Within LAK on r2SCAN geometries, an In atom (bonded to 6 O at 2.04 to 2.64 Å) in amorphous In-Ga oxide (In:Ga = 3:1) (defect-free, quenched sample 6) (remark: such values missed their lab check, which had only other elements; a learned potential made the glass) is found to have a ¹¹⁵In nuclear quadrupole coupling constant (C_Q) of 226 MHz.

Within r²SCAN, substitutional B on a Si site at the C54 TiSi2(001)/N-terminated wurtzite AlN(000-1) coincidence interface (solute on the Si sublattice 0.8 Å from the interface plane, one solute atom per 0.79 nm² of interface, 4:9 surface-cell coincidence, in-plane rotation of 0.1°, in-plane strains of 2.5% and 1.9% in AlN, a the shortest and c the longest lattice vector) (remark: not checked against measurements; an idealized interface, with no sites tried inside the AlN; a lower, rearranged form isn't counted) is found to have a segregation energy relative to a substitutional site in bulk TiSi2 (negative = favorable segregation) of -0.99 eV.

the bilayer of one H-MoTe2 layer on one polar CuInP2S6 layer (√3×√3 on 1×1 cells, rotated by 30°, the polar layer strained to fit, the polar layer's dipole towards H-MoTe2, which lies on its side with the Cu) was studied in rev-vdW-DF2 (remark: not checked against measurements; sensitive to the choice of valence shells), where its interlayer binding energy equals 21.36 meV/Å² and its interlayer spacing d (between the facing atomic planes) equals 3.290 Å.

Within PBEsol on r2SCAN+rVV10 geometries, a short-circuited Pt(111)/Hf0.5Zr0.5O2(111)/Pt(111) capacitor with the film in the ferroelectric Pca2_1 phase (6 cation planes thick, ordered alloy, fcc Pt strained to fit the film, abrupt single-domain model, polarization counted from cubic fluorite, with Nb in place of all the outermost cations and 1/2 O added for each outermost cation at its top interface, at the bottom electrode) (remark: the same calculation in r2SCAN+rVV10 missed its lab check; an electrode reconstructed; rough, as the potential in the film isn't linear; includes any change in the interface's bonding) is found to have an electron barrier with polarization pointing away from the electrode minus that with it pointing toward the electrode of 0.05 eV.

Within r2SCAN+rVV10, ML SnTe (structure type: SnS) (ε_zigzag = +2%, armchair axis fixed, relaxed from a polar configuration) (remark: not checked against measurements) is found to have a calculated VBM–CBM gap of 1.00 eV.

Within r2SCAN+rVV10, a bilayer of HfSSe (S-Hf-Se from the bottom) on GaSe with its upper layer shifted 1/6 of the cell's long diagonal from AbbA AcB stacking (sites lettered bottom to top, anions in capitals, strained to a common lattice, AbbA BaC at 1/3) (remark: not checked against measurements) is found to have a relative energy ΔE referenced to AbbA BaC stacking of 36.22 meV per unit cell, an interlayer spacing d (between the facing atomic planes) of 3.522 Å and a potential step ΔV (upper minus lower vacuum) of -122.2 mV.

interstitial W in amorphous Si2N2O (εF = Eg/2, referenced to the VBM) was studied in DD-PBE0 on r2SCAN geometries (remark: not checked against measurements; a learned potential made the glass; no lower charge was tried; the guest binds to a flaw of the glass in some cells), where its most stable charge state equals 0.00 e.

the reaction Ru(dmbd)(CO)3* + O* → Ru(CO)3* + CH3C(CH2)C(CH3)CH2O* on Ru(10-15) precovered with 5.9 O per nm² (1.69 nm² cell, dmbd: 2,3-dimethylbutadiene) was studied in harmonic transition-state theory on RPBE//rev-vdW-DF2 (remark: the layer rearranges into a higher form than its reference, and a lower one may exist; the search may have missed a lower arrangement of the layer; only an estimate, as no saddle converged; may be too fast, as any rise to the separated fragments isn't counted), where its log₁₀(k1/s⁻¹), forward step, per site with θ = 1 for each adsorbed reactant, T = 200 °C equals 2.9, its log₁₀(k1/s⁻¹), forward step, per site with θ = 1 for each adsorbed reactant, T = 300 °C equals 5.4 and its log₁₀(k1/s⁻¹), forward step, per site with θ = 1 for each adsorbed reactant, T = 400 °C equals 7.1.

N substituting for O at the head-to-tail 90° (101) domain wall in tetragonal PbTiO3 (defect charge -1, position (0.5, 0.5, 0) in the cell of the nonpolar reference structure, wall area per defect 89 Å²) was studied in r2SCAN+rVV10 (remark: not checked against measurements; a lower bound), where its domain-wall motion barrier without the defect, for the same wall area equals 0.043 eV.

aq. HO2⁻ oxidation of SiF3-GeH3 (Si-Ge bond, cluster model for SiGe) (explicit solvation by 3 extra H2O, etchant conc. 1 M, nonconcerted oxidation, alternate mechanism to the lowest found) was studied in ωB97M-V/SMD//B3LYP-D4 (remark: this method missed its lab check; rough, as a constrained structure stands in for a saddle; ωB97M-V's barriers for Ge and SiGe are far above those from measured etch rates), where its Gibbs free energy barrier at 25 °C (largest rise from the reactants or any preceding minimum) equals 62.0 kJ mol⁻¹.

Within r2SCAN+rVV10, MoCl5 on GaN(0001) terminated by a 3:1 mix of NH2 and NH3 on the top Ga atoms (molecular adsorbate, areal density 0.95 nm⁻²) (remark: the gap nearly closes, so it's sensitive to the cell and method; the slab has an unscreened polarization field) is found to have a minimum non-bonding separation of adsorbate Cl from surface H of 2.65 Å and a maximum adsorption-induced Mo–Cl bond length change of 0.095 Å.

Within r²SCAN, cubic ZnS (F-43m) containing 4.0×10²⁰ cm⁻³ substitutional Al on Zn sites (1.56% site fraction) (neutral dopants in a periodic supercell, undoped r2SCAN lattice parameters, without SOC) (remark: the same calculation in HSE06 missed its lab check) is found to have an optical band gap widening of the undoped host with the same number of electrons in the rigid-band model of 0.794 eV, a m*_opt (undoped host, rigid bands, same electron concentration) of 0.360 m_0 and an unscreened plasma frequency ħω_p (rigid-band model of the undoped host, same electron density) of 1.24 eV.